ordered GeTe<sub>0.5</sub>S<sub>0.5</sub> (P2<sub>1</sub>/m, no. 11) | r²SCAN+rVV10 | density: 5.10 g/cm3 | energy above the convex hull of competing phases: 75 meV per atom | cohesive energy per atom: 3.53 eV per atom
monocalcium aluminate (CaAl<sub>2</sub>O<sub>4</sub>) (P2<sub>1</sub>/m, no. 11) | r²SCAN (remark: without LO-TO splitting) | highest optical phonon frequency at Γ: 759 1/cm
MnSmSi (P4/nmm, no. 129) | r²SCAN (remark: 4f levels left out) | calculated band-gap energy: 0.00 eV
AgCr2S4 (Fd-3m) | r²SCAN | atomic volume: 18.6 Å³/atom
pyrochlore scandium pyrogermanate | G0W0@r²SCAN (with r²SCAN's spin-orbit coupling added) | calculated minimum direct band gap (G0W0+SOC): 6.53 eV | calculated energy of the minimum direct gap above E<sub>g</sub> in G₀W₀ with SO coupling: 0.10 eV
Rb2GeTeO6 (R3) | AFQMC on cohesion (with the RPA's size correction) | AFQMC cohesive energy: 4.066 eV per atom | proportion of the cohesion energy arising from correlation effects: 53 %
Ni<sub>2</sub>Li<sub>2</sub>Si (R-3m, no. 166) | r²SCAN | atomic volume: 11.2 Å³/atom
W<sub>3</sub>O<sub>8</sub> (Cmmm, no. 65), (310)-oriented surface | r²SCAN | surface energy per unit area: 0.75 J/m^2
magnesium telluride (MgTe) (Fm-3m, no. 225) | r²SCAN | bulk modulus B: 50 GPa
CaC<sub>5</sub>H<sub>2</sub>O<sub>4</sub>N<sub>2</sub>·H<sub>2</sub>O (P2<sub>1</sub>/c, no. 14) | r²SCAN | bulk modulus B: 41 GPa
actinium oxyfluoride (AcOF) (F-43m, no. 216) | r²SCAN+rVV10 | relative total energy ΔE of the PbFCl-type polymorph: 49 meV per atom
SnIn<sub>2</sub>ZnO<sub>6</sub> (R3, no. 146) | HSE06 | calculated smallest direct band-gap energy E<sub>g</sub>,dir: 3.05 eV
GaVO3 (P63/mmc) | r²SCAN+U (remark: the magnetic order is undecided) | largest local moment: 1.62 μ_B | saturation magnetic polarisation J<sub>s</sub>: 0.45 T | ferromagnetic stabilization energy relative to the lowest competing magnetic order: 0.0 meV per magnetic atom
Ga<sub>4</sub>Cr (Im-3m, no. 229) | r²SCAN | atomic volume: 17.6 Å³/atom
SrNaP (P-62m, no. 189), (10-11)-oriented surface | r²SCAN (remark: may be polar) | surface energy per unit area: 0.72 J/m^2
Na3GdCl6 (R-3) | r²SCAN+rVV10 | ΔH<sub>f</sub>: -2.34 eV per atom